Computed values

With DFT-r2SCAN, we obtain for monoclinic Th₄P₃N₂ (space group C2/m, monoclinic) a NN Th–N separation of 2.27 Å and a NN Th–P separation of 2.86 Å.